reactant complex of the gas-phase ligand exchange Ni(tmeda)Cl2 + SiH(CH3)3 → NiH(tmeda)Cl + SiCl(CH3)3, triplet; tmeda: tetramethylethylenediamine; ωB97X-D3(BJ); Ni-Cl internuclear distance for the bond broken in going from reactants to products 2.27 angstrom; Mayer bond order (MBO) of the Ni–Cl bond cleaved during the reaction 0.74; Si-H internuclear distance for the bond broken in going from reactants to products 1.51 angstrom; Mayer bond order (MBO) of the Si–H bond cleaved during the reaction 0.73; Ni–H distance (bond formed in the reaction) 1.91 angstrom; Ni-H Mayer bond order (bond formed by the reaction) 0.19